{"formula": "MgSiN2", "sg": "P3m1", "case": "(11-20) face, 6.2 Å film", "xc": "GGA-PBEsol", "ionisation energy [eV]": 4.98}
{"formula": "KSbS2", "sg": "C2/c", "case": "(001) face, 14.6 Å film", "xc": "PBE0@PBE", "ionisation energy [eV]": 5.52}
{"formula": "Sn3SeTe2", "sg": "P-3m1", "case": "(10-10) face, 15.1 Å film", "xc": "DFT-LDA", "ionisation energy [eV]": 4.49}
{"formula": "Cs2ClI", "sg": "R-3m", "case": "(11-20) face, 10.0 Å film", "xc": "PW91", "ionisation energy [eV]": 5.11}
{"formula": "Mo2S3Se", "sg": "C2/m", "case": "two-dimensional structure, 1 layer", "xc": "DFT-LDA", "remark": "doubtful", "ionisation energy [eV]": 5.63}
{"formula": "Te", "sg": "P3_121", "case": "(0001) face, 6.0 Å film", "measured": "Te (P3121): ionisation energy = 4.9 eV (photoemission threshold)", "xc": "HSE", "ionisation energy [eV]": 6.02}
{"formula": "InBAs2", "sg": "R3m", "case": "(11-20) face, 5.7 Å film", "xc": "revPBE+D3(BJ)", "ionisation energy [eV]": 4.00}
{"formula": "B4N3P", "sg": "Cm", "case": "(010) surface, 4.1 Å film", "xc": "DFT-LDA", "ionisation energy [eV]": 6.39}
{"formula": "magnesium beryllium oxide (MgBeO2)", "sg": "P3m1", "case": "(11-20) face, 4.5 Å film", "xc": "GGA-PBE", "ionisation energy [eV]": 5.44}
{"formula": "indium oxide (In2O3)", "case": "(0001) slab, about 10 Å thick", "xc": "GGA-PBEsol", "ionisation energy [eV]": 6.60}
{"formula": "GeSi4C", "sg": "Cm", "case": "(010) face, 3.6 Å film", "xc": "GGA-PBEsol", "ionisation energy [eV]": 5.12}
{"formula": "W2SSe3", "sg": "P2/m", "case": "two-dimensional structure, 1 layer", "xc": "r²SCAN", "remark": "doubtful", "ionisation energy [eV]": 5.57}